According to rigid-ion Morse (force field), Ba3ZrTi2O9 in P-3m1 has a bulk modulus B of 166 GPa.

According to revPBE, InGaO3 in R32 (remark: doubtful) has a hole effective mass (harmonic mean over directions) of 2.774 m_e.